W3MoS6Se2 (Imm2) by PET-MAD-S 1.6+D3(BJ) (machine-learned potential) → volume 18.6 Å³/atom
TiN (No. 194), on the lattice of ZrN by DFT-PBEsol (remark: doubtful) → mean Fermi velocity 2.900 10⁵ m/s
MnFe2PdB2 (No. 35) by DFT-PBEsol → net moment 0.83 μB/atom
BaFe2Se4 (No. 182) by DFT-PBEsol → volume 28.4 Å³/atom